DFT results

H_i in a-In-Al-Zn-O (In:Al:Zn = 3:1:2), mean over O sites coordinated by 2 In and 1 Al; DFT (r2SCAN) (remark: a learned potential made the glass; not checked against measurements); energy relative to the average O site, charge +1 0.14 eV
interstitial H in amorphous In-Ga-Sn oxide (In:Ga:Sn = 4:1:1), mean over O sites bonded to 3 In + 1 Ga; DFT (r2SCAN) (remark: a learned potential made the glass; not checked against measurements); energy relative to the average O site, charge +1 0.16 eV